Within r2SCAN+rVV10, a neutral Sb atom on N's site in clean 2×2-reconstructed AlN(0001) with aluminum adatoms (1.00 nm² cell) (remark: includes a rearrangement of the surface; its k-points omit Γ, so the gap may be too wide) is found to have a slab HOMO vs. E_vac with antimony in the second atomic layer of -4.83 eV, a LUMO level of the slab with Sb one layer below the top atomic layer (vacuum level = 0) of -3.50 eV, a highest occupied level of the slab (with Sb in the fourth atomic layer, relative to vacuum) of -4.36 eV and a lowest unoccupied level of the slab (with Sb in the fourth atomic layer, relative to vacuum) of -3.10 eV. An O atom (bonded to 3 Ga; 2.31 Å from the defect) at an O vacancy (charge +2; the missing O was bonded to 4 Ga; nearest metals Ga at 2.1 Å, Ga at 2.3 Å, Ga at 2.4 Å, Ga at 2.7 Å and Ga at 3.1 Å) in amorphous In-Ga oxide (In:Ga = 1:5) was studied in HSE06 on r2SCAN geometries (remark: such values missed their lab check; a learned potential made the glass; includes a lasting rearrangement of the glass), where its oxygen-17 quadrupolar coupling C_Q equals 6.46 MHz. Within rev-vdW-DF2//r2SCAN+rVV10, the reaction Zr* + 4 F* + 3 NH3(g) → Zr vacancy + ZrF(NH2)3(g) + 3 HF(g) at a top Zr atom (originally bonded to 6 F; already out on the surface, 6.4 Å from its lattice site) on fluorinated monoclinic ZrO2(-111), with 18.0 F per nm² (in a rebuilt form of the surface, 1.33 nm² cell) (remark: r2SCAN+rVV10 missed its lab check on which materials etch; the surface has many rebuilt forms, and lower ones may exist; the surface is metastable, as it has a lower form) is found to have an overall reaction energy per removed atom of 5.76 eV. Within r2SCAN on r2SCAN+rVV10 geometries, HfS2 (P-3m1) with Br on 2.08% of the S sites (6.2×10²⁰ cm⁻³) (bulk layered crystal, periodic array of neutral dopants, at the undoped r2SCAN+rVV10 lattice, no spin-orbit coupling) (remark: not checked against measurements) is found to have a host-core-aligned shift of the valence band maximum (VBM) with doping of -0.054 eV, a VBM spectral weight of 98 %, an atom-projected weight of Br at the valence band edge E_V of 1.1 %, a conduction-band shift ΔE_c relative to the undoped crystal, aligned at the host cores of -0.027 eV, a band-unfolding weight of the CBM state of 90 % and a Br contribution to the conduction band minimum of 0.2 %. An ordered alloy with Sb on 1 of 8 P sites in InP [F-43m] (neutral In8P7Sb cell of symmetry F-43m, in tension along [111], other stresses relaxed) was studied in DFT-r2SCAN, where its [1-10] lateral strain at a longitudinal tensile strain of 1% equals -0.2 %, its [1-10] lateral strain at a longitudinal tensile strain of 2.5% equals -0.5 %, its [1-10] lateral strain at a longitudinal tensile strain of 5% equals -1.0 %, its [1-10] lateral strain at a longitudinal tensile strain of 7.5% equals -1.4 %, its [1-10] lateral strain at a longitudinal tensile strain of 10% equals -1.7 % and its [1-10] lateral strain at a longitudinal tensile strain of 12.5% equals -1.9 %. The S_O–V_O center in β-Ga2O3 (charge +1, spin 1/2, on the O site with 3 Ga at a mean 1.91 Å and the O site with 3 Ga at a mean 1.91 Å, about C1 symmetry, nucleus: Ga with 5 O at 1.93 to 2.09 Å and 1 S at 2.37 Å, 4.5 Å from the atom with the most spin) was studied in DD-PBE0 on HSE06 geometries (remark: this charge is never the stable one; the isotropic part lacks core polarization), where its isotropic hyperfine parameter a(⁶⁹Ga) equals 117 MHz and its ⁶⁹Ga anisotropic hyperfine parameter b (A∥ = a + 2b) equals 4.04 MHz. An unsupported 1.66-nm-thick nanosheet with (101) faces, made of IrSi [Pnma, No. 62] (24 atomic layers, both faces Ir-terminated and cut 0.21 Å above the next Si layer, 300 K, current along [010]) was studied in RPBE on rescaled r2SCAN geometries (remark: not checked against measurements; functionals differ widely on its moments), where its ballistic-limit G/W (chemical potential shift Δμ = -0.2 eV) equals 11.4 G₀/nm, its ballistic-limit G/W (chemical potential shift Δμ = -0.1 eV) equals 13.9 G₀/nm, its ballistic-limit G/W (chemical potential shift Δμ = +0.1 eV) equals 13.0 G₀/nm and its ballistic-limit G/W (chemical potential shift Δμ = +0.2 eV) equals 12.8 G₀/nm. interstitial H near the interfaces of the HfO2/SiO2 stack on Si(001) (4.8 Å into the amorphous HfO2 from interface 2, the first interface of SiO2 with HfO2, bonded to 1 O at charge +1, bonded to 3 Hf at charge -1, Fermi level at the VBM of Si, against H2 molecules) was studied in DFT-HSE06 (remark: one site in one model; the H stays a proton, with its electrons on the stack's own atoms; not checked against measurements), where its E^f (q = 0) equals 1.78 eV. Within r2SCAN+rVV10, the etch step (*C)2(*CH)CH + NF2(g) → (*C)2(*CH)C• + NHF2(g) (NF2• taking H) on diamond(100)-(2×1), with one H on each dimer atom (1.01 nm² cell) is found to have a N-H distance at the transition state (a bond that the reaction forms) of 1.13 Å, a scissile C–H bond length in the transition structure of 1.60 angstrom and a ν_imag(TS) (lower bound) of 255 cm^-1. The Ag_Si defect in zinc-blende Si0.5Ge0.5 [F-43m, No. 216] (an ordered alloy, charge -2, spin 1/2, about C1 symmetry, nucleus: Si with 4 Ge at 2.39 to 2.41 Å, 6.06 Å from the atom with the most spin) was studied in DFT-HSE06, where its net spin within the atom's Voronoi cell equals 0.028 electrons, its s contribution to the site's PAW-sphere spin magnetisation equals 0.002 electrons, its PAW-sphere p spin population of the atom equals 0.009 electrons and its integrated d spin density inside the atomic PAW sphere equals 0.001 electrons. Li/Al co-substituted wurtzite ZnO with cation-site fractions of 8.33% Li and 8.33% Al (stress-free, one quasi-random Zn40Li4Al4O48 cell, uniform polarization reversal through the layered hexagonal structure) was studied in DFT-r2SCAN (remark: not checked against measurements), where its barrier height for polarization switching equals 78.3 meV per formula unit, its energy offset of the reversed-polarization state from the starting state, without dopant migration equals -0.1 meV per formula unit and its c-axis spontaneous polarization, half the polarization change on switching equals 84.7 μC cm⁻². Within RPBE, Cl diffusion along the coincidence interface between Mo (110) and Ti (0001) (matched at 15:14 surface cells, rotated by 0.4°, Ti strained by 1.4% and -0.6%) (remark: the same calculation in r2SCAN missed its lab check; an idealized interface; metastable, as the host can rebuild around the defect; the defect probably lies lower away from the interface; not relaxed in its magnetic state; may depend on the cell's width; the interface's composition is only metastable; a lower structure of the clean boundary exists) is found to have a migration activation energy E_m of interstitial(cy) Cl parallel to [-111] of 3.05 eV. Within DFT-r2SCAN, an O atom (neighbours In at 2.12 Å (which has 5 O), In at 2.13 Å (5 O), Ga at 2.20 Å (5 O), In at 2.38 Å (6 O); 2.22 Å from the defect) at an O vacancy (charge +2; the missing O was bonded to 4 In; nearest metals In at 2.2 Å, In at 2.3 Å, In at 2.3 Å, In at 2.5 Å and In at 3.6 Å) in a-In-Ga-O (cation ratio In:Ga = 2:1) (remark: not checked against measurements; a learned potential made the glass; without the cell's charged background, about 0.2 eV higher per unit of positive charge; with the core hole its sign may differ) is found to have a ΔE_B(O 1s, initial state) with respect to the pristine-film O average of 0.27 eV and an O 1s binding energy shift in the initial-state approximation, relative to the same atom without the defect of 0.83 eV. Within ωB97M-V/SMD//B3LYP-D4, the second saddle point along the aqueous acid-hydrolysis pathway for Si-O bond scission in SiF3-OSi(OH)3 by H3O⁺ (SiO2 cluster model) (2 further explicit waters, etchant at 1 mol/L, associative path; at this point: Si-O forms) is found to have a bond order (Wiberg) of the Si–O linkage to the departing fragment of 0.66, a central Si atomic charge (IAO) of 2.03 e, a partial charge on the leaving oxygen from intrinsic atomic orbital analysis of -1.03 e and a Wiberg bond order of the Si–O bond being formed of 0.10. N on O's site near the interface of amorphous SiO2 on amorphous InGaZnO4 (6.5 Å into the amorphous InGaZnO4 from interface 1, at a site bonded to 1 Ga + 1 In + 1 Zn) was studied in TASK (remark: one site in one model; a metastable level in HSE06; the glass itself may hold the carrier; includes a wider rearrangement of the stack; not converged with the cell's size; an unsure charge correction; the same calculation in HSE06 missed its lab check), where its (+4/+3) charge transition level above the VBM of amorphous InGaZnO4 equals 2.19 eV and its (+3/+2) charge transition level above the VBM of amorphous InGaZnO4 equals 0.85 eV. An O atom (bonded to 3 In and 1 Ga at 1.94 to 2.50 Å) in amorphous InGaZnO_x (In/Ga/Zn molar ratio 3/2/1) (defect-free, quenched sample 5) was studied in DFT-r2SCAN (remark: such values missed their lab check; a learned potential made the glass), where its oxygen-17 quadrupolar coupling C_Q equals 3.94 MHz and its EFG tensor asymmetry equals 0.36. Within ωB97X-D3(BJ), the transition state of the gas-phase silylation Ni(dmap)2 + Si2H6 → Ni(SiH3)(dmap) + SiH3OCH(CH2N(CH3)2)(CH3) (triplet path; dmap: 1-dimethylamino-2-propoxide) is found to have a forming Si–O bond length of 1.78 angstrom and a Mayer bond order (MBO) of the Si–O bond being formed of 0.72. Within DFT-r2SCAN, an O atom (bonded to 2 Ga; 1.65 Å from the defect) at interstitial H (charge +1; as a hydroxyl; nearest metals Zn at 2.3 Å, Ga at 2.4 Å, Zn at 2.5 Å, Ga at 2.7 Å and Ga at 3.2 Å) in a-Ga-Zn-O (cation ratio Ga:Zn = 2:1) (remark: such values missed their lab check; a learned potential made the glass; includes a lasting rearrangement of the glass) is found to have an oxygen-17 quadrupolar coupling C_Q of -4.20 MHz and an EFG tensor asymmetry of 0.87. Within ωB97X-D3(BJ), the transition state for the gas-phase ligand-exchange reaction AlHF2 + SiH4 → AlH2F + SiH3F (singlet path) is found to have a length of the breaking Al–F bond of 1.80 angstrom, an Al-F Mayer bond order (breaking bond) of 0.61, a length of the breaking Si–H bond of 1.74 angstrom, a Si-H Mayer bond order (breaking bond) of 0.45, a forming Al–H bond length of 1.68 angstrom and a Mayer bond order (MBO) of the Al–H bond being formed of 0.50. Within TASK, N on Si's site near the interface of SiO2 on Si0.75Ge0.25(001) strained to Si (2.4 Å into the Si0.75Ge0.25 from interface 1) (remark: one site in one model; includes a wider rearrangement of the stack; the same calculation in HSE06 missed its lab check) is found to have a (0/-1) charge transition level above the VBM of Si0.75Ge0.25 of 0.54 eV. Pd migration by the interstitial mechanism in TaC [Fm-3m] was studied in RPBE on r2SCAN geometries (remark: not checked against measurements), where its activation energy for migration in three dimensions equals 2.27 eV, its solution energy at the highest saddle point, relative to bulk Pd equals 10.56 eV, its energy of the true interstitial relative to the lowest-energy configuration, in which it occupies a host site equals 0.38 eV and its diffusion barrier between interstitial sites, excluding paths that rest on a host atom's site equals 1.88 eV. Within ωB97M-V/SMD//B3LYP-D4, the HF2⁻-induced splitting of the Hf–O bond in a water-solvated hafnium silicate cluster (Hf(OSiH3)2(OH)-OSiH3) (3 further explicit waters, etchant at 1 mol/L, a path on which the metal first binds the new group) (remark: this method missed its lab check; the change with temperature is unreliable; the metal has fewer neighbors than in many solids, so may react far more easily than its film; the metal may hold too few waters; ωB97M-V's barriers on metals are below measured ones; forms with a further bridge, which can be much lower, were left out) is found to have a Gibbs free energy barrier at 80 °C (largest rise from the reactants or any preceding minimum) of 64.2 kJ mol⁻¹ and a base-10 logarithm of the per-bond Eyring rate in s⁻¹ at 80 °C and an etchant concentration of 1 mol L⁻¹ of 3.4. Within PBEsol on r2SCAN+rVV10 geometries, perovskite (BaTiO3)_8 containing 1 Ti-site Zn and 2 Ba-site La (lowest arrangement found, stress-free, space group Cm, pseudocubic axes a ≤ b ≤ c) (remark: not checked against measurements) is found to have a mean O Born charge Z* parallel to a of -3.08 e, a mean Born effective charge Z*_bb of O of -2.95 e and an average Born effective charge of O along the c axis of -2.95 e. Interstitial Pd diffusion in wurtzite ZnO (path: the lowest for long-range travel, charge 0) was studied in DFT-r2SCAN (remark: a rival form or path lies close; not checked against measurements), where its E_m(ΔV/V_0 = -1.5%, hydrostatic strain) equals 0.907 eV, its E_m(ΔV/V_0 = +1.5%, hydrostatic strain) equals 0.896 eV, its migration energy at -2% biaxial strain in the (001) plane equals 0.897 eV, its migration energy at +2% biaxial strain in the (001) plane equals 0.870 eV, its lowest migration barrier over all orientations with uniaxial stress along [100] giving -1% strain equals 0.939 eV and its lowest migration barrier over all orientations with uniaxial stress along [100] giving +1% strain equals 0.916 eV.